Calculated properties

According to DFT (r2SCAN), LaFeNi4 (P-6m2) has a nickel 3d occupation number per atom of 8.8 and an occupied Ni 3d band center relative to the Fermi level of -2.01 eV.
At the DFT (r2SCAN) level, V₂FePd₅ (No. 55) shows a cell volume per atom of 14.3 Å³ per atom.
According to GW (G0W0@r²SCAN), ThFe4P12 (Im-3) has a calculated electronic band gap of 0.97 eV.
According to DFT (r2SCAN), Ba₃Au₂Al₉ (No. 71) has a real permittivity ε′ at 633 nm of 3.5 and an imaginary part of the relative permittivity at 633 nm of 25.
At the DFT (r2SCAN) level, Mg₂Pt (No. 62) shows a Drude plasma frequency of 6.05 eV, a root mean square (RMS) electron velocity on the Fermi surface of 9.25 ×10⁵ m/s, a resistivity–mean free path product (ρλ) of 13.0 ×10⁻¹⁶ Ω m², an ω_p,min of 5.75 eV, a maximum Drude plasma frequency of 6.39 eV and a product of resistivity and electron mean free path along the most favourable axis of 12.0 ×10⁻¹⁶ Ω m².
According to r²SCAN+rVV10, Ac6CrSi2S14 (P1) has a calculated min. direct gap of 0.92 eV and a calculated energy gap including spin-orbit interaction of 0.90 eV.
At the DFT (r2SCAN) level, Ca₂AgAu₃Zn₄ (No. 115) shows a resistivity–mean free path product along the worst axis of 22.9 ×10⁻¹⁶ Ω m².
According to r²SCAN+rVV10, NaLiTcBr₆ (No. 163) has a VB1–VB2 splitting in the spin channel of the VBM of 0.00 eV.
According to r²SCAN+rVV10, C₂₆H₂₀N₂O₂S₄ (No. 2) has an energy spacing of the two uppermost valence bands of 0.61 eV.
At the DFT (r2SCAN) level, Zn7Al (I4/mmm) shows a Drude plasma frequency of 11.19 eV, a root mean square (RMS) electron velocity on the Fermi surface of 15.5 ×10⁵ m/s, a resistivity–mean free path product (ρλ) of 6.24 ×10⁻¹⁶ Ω m², an ω_p,min of 10.82 eV, a maximum Drude plasma frequency of 11.37 eV and a product of resistivity and electron mean free path along the most favourable axis of 6.09 ×10⁻¹⁶ Ω m².
According to DFT (r2SCAN), ScCo₂GaC (No. 63) has a cell volume per atom of 12.6 Å³ per atom.
At the DFT (r2SCAN) level, Sc₃Pd₄Ag (No. 166) shows a resistivity–mean free path product along the worst axis of 11.1 ×10⁻¹⁶ Ω m².